DFT results

Au2LaO4 in I41/a
functional: DFT-HSE06
calculated smallest valence-to-conduction band separation at the same k-point: 1.91 eV
calculated electronic band gap Eg with SOC included: 1.80 eV

K4AtBr3 in Cmmm
functional: DFT-HSE06
calculated smallest valence-to-conduction band separation at the same k-point: 4.44 eV
calculated electronic band gap Eg with SOC included: 3.75 eV
calculated lowest direct bandgap including spin-orbit interaction: 3.75 eV